DFT results

- Co2Sn3 [P63/mmc, #194]: SCAN density of states within about 0.2 eV of the Fermi energy 0.682 states/eV per atom
- C14H8O2 [P21/c, #14]: HSE12 (remark: doubtful) average electron effective mass 2.35 m_0
- Ca3Zn3Hg [Imm2]: HISS V/N 26 Å³ per atom
- K2PbF2I4 [I4/mmm, #139]: SevenNet-l3i5 (machine-learned potential) (remark: without LO-TO splitting) top zone-centre optical mode 378 cm-1